Computed values

Task: estimate the MN12-SX result for a Te(Bi) center in BiCuSr (No. 187) (1-in-8 replacement).
Answer: density of electronic states g(E) within roughly 0.4 eV on either side of the Fermi level 0.201 states/eV per atom

Task: estimate the vdW-DF2 result for a neutral Ba vacancy (20-fold site) in Ba3Pt7Cu2 (R-3m) (36-atom cell).
Answer: density of electronic states g(E) within roughly 0.4 eV on either side of the Fermi level 0.456 states/eV per atom

Task: estimate the r2SCAN result for a neutral In-on-Au antisite in Au3In (Pm-3m) (32-atom cell) (remark: doubtful).
Answer: density of electronic states g(E) within roughly 0.4 eV on either side of the Fermi level 0.329 states/eV per atom

Task: estimate the MS-PBEl result for a Hf(Ti) center in Al2CuPtTi2 (No. 187) (1-in-16 replacement) (remark: doubtful: the cells may differ in a second way, such as a distortion that only some of them made, so their differences needn't come from the stated change).
Answer: density of electronic states g(E) within roughly 0.4 eV on either side of the Fermi level 0.681 states/eV per atom